compound	space group	system	functional	remark	result
Ge1 Si1 Ti1 (001) surface	C2/c	4.3 Å thick layer	DFT (PBEsol)	-	vacuum work function 3.96 eV
PdAuSn8	C222	(010) surface, 11.7 Å film	DFT (PBEsol)	-	calculated E_gap 0.00 eV
3R-GaSe	-	P-on-Se substitution (P_Se) (site 2 of 2), on 1 of 14 sublattice sites	DFT (LDA)	doubtful: it includes the strain energy of another functional's geometry	energy of substitution 1.31 eV
hcp Ir (11-20) surface	P6_3/mmc	6.9 Å thick layer	DFT (LDA)	-	D(E) averaged from about 0.2 eV below to about 0.2 eV above EF 1.676 states/eV per atom